Computed values

| Formula | Symmetry | Case | Functional | ΔH_f [eV atom⁻¹] |
|---|---|---|---|---|
| orthorhombic NiCoSi2 | Pmm2 | - | PET-OMat-S (machine-learned potential) | -0.45 |
| NbWRe | Cmme | 2 + 2 superlattice | DFT-r2SCAN | -0.09 |